compound, system, theory, remark, shift of the electron barrier (positive if the effective work function rises) [eV]
Ti vacancy in a stack of monoclinic HfO2(010) between TiN(001) electrodes, "interface 1, electrode-side interfacial plane, coordination 5 N + 1 O, 9.4×10^13 cm^-2", HSE06, one site in one model; only its sign was checked against measurements, 0.44